Computed values

Calculations on Ta((CH3)3CN)(N(CH3)2)(NH2) adsorbed on N-terminated ε-TaN(10-11) with rev-vdW-DF2 yield a d(Ta_ads–N_surf), shortest of 2.18 angstrom, a shortest Ta(adsorbate)–Ta(surface) bond length of 2.80 angstrom, a d(N_ads–Ta_surf), shortest of 2.05 angstrom, a longest intra-adsorbate C-C bond length of 1.54 angstrom, a longest Ta-N bond length in the adsorbate of 2.19 angstrom and a longest C-N bond length in the adsorbate of 1.49 angstrom.